First-principles data

According to GGA-PBEsol, RuTi2O6 (P312) (+0.75% biaxial strain in the (0001) plane) has a mean density of states in a window of roughly ±0.2 eV centred on EF of 0.404 states/eV per atom, a spin polarisation of the electronic states near the Fermi level of -53.04 %, a highest spin moment of any atom of 1.190 Bohr magnetons, an energy relative to the unstrained structure of 1.086 meV/atom and an average in-plane stress (tensile positive) of 2.506 GPa. At the r²SCAN level, Pt2NiSi (Fmmm) (on the lattice of Pt2NiGe) shows an average nearest-neighbor distance ⟨dNN⟩ of 2.451 Å and a Si-site bond length averaged over the 12 nearest neighbours of 2.716 Å. At the r²SCAN level, Ge6S2SeTe3 (Pmmm) shows a ρ of 5.591 g cm⁻³, an average nearest-neighbor distance ⟨dNN⟩ of 2.858 Å, an a-axis length of 4.070 Å, a b-axis length of 5.755 Å, a c-axis length of 12.20 Å and a Ge-site bond length averaged over the 6 nearest neighbours of 2.877 Å. According to LDA, PbHg2S2Se (C2) has a computed direct gap Eg,dir of 1.367 eV. According to r2SCAN+D3(BJ), Ta2ReS6 (Cm) has an enthalpy of formation of -1.17 eV per atom. According to RPA@r2SCAN, La2SeH4 (R-3m) (remark: doubtful: it includes the strain energy of another functional's geometry) has an enthalpy of formation of -1.08 eV per atom. According to GGA-PBEsol, Ni3Pt4Cu (P4/mmm) (at 2.5 GPa) has a cell volume per atom of 12.8 Å³/atom. According to r²SCAN, B2 NiMn (Pm-3m) has a total magnetic moment per atom of 2.40 μB per atom. According to r²SCAN, LaPtAu2 (C2/c) (at 1.5 GPa) has a cell volume per atom of 21.4 Å³/atom. According to r²SCAN, CoNi (Pnma) has an a-axis length of 4.215 Å, a b-axis length of 4.007 Å, a c-axis length of 5.025 Å, a ρ of 9.206 g cm⁻³ and an average nearest-neighbor distance ⟨dNN⟩ of 2.441 Å. According to PBE0, PbCd3S4 (Cm) (remark: doubtful: it includes the strain energy of another functional's geometry) has an energy difference ΔE with respect to the Pm ordered configuration of -0.241 meV/atom. According to r²SCAN, Ti2Nb3Ni5 (P4/mmm) has a mean density of states in a window of roughly ±0.2 eV centred on EF of 0.922 states/eV per atom, a Voigt–Reuss–Hill shear modulus of 52.41 GPa, an E_VRH of 144.1 GPa, a stiffness matrix element C11 of 230.9 GPa, a stiffness matrix element C12 of 170.3 GPa and a stiffness matrix element C13 of 163.1 GPa. According to r²SCAN, TiVN2 (C2/m) (+0.75% uniaxial strain along [001]) has an a-axis length of 9.715 Å, a b-axis length of 2.943 Å, a c-axis length of 5.230 Å, a ρ of 5.731 g cm⁻³, an average nearest-neighbor distance ⟨dNN⟩ of 2.026 Å and a smallest first-neighbour distance of titanium of 2.022 Å. According to GGA-PBEsol, Fe3Al (triiron aluminide) (I4/mmm) has an a-axis length of 3.987 Å, a c-axis length of 11.40 Å, a ρ of 7.132 g cm⁻³, an average nearest-neighbor distance ⟨dNN⟩ of 2.444 Å, a smallest first-neighbour distance of aluminum of 2.439 Å and a largest Al–ligand distance in the first coordination shell of 2.462 Å. When Fe3Al (DO3, Fm-3m) is measured, the density is 6720 kg/m³ (nominal Fe3Al, alloy listed with about 2.5 wt% Cr and 1 wt% Nb). According to MACE-MPA-0 (machine-learned potential), TaNi2Al5 (I4/mmm) has a lowest optical phonon frequency at Γ (imaginary shown as negative) of 113.0 cm-1. According to SevenNet-l3i5 (machine-learned potential), W2TiTa2C5 (R3m) has an enthalpy of formation of -0.39 eV per atom.